Calculations on Cd1 Mn5 Se1 (space group No. 123) (biaxially strained by +1.6% in the (001) plane) with DFT (PBEsol) yield a volume of 14.4 Å³ per atom.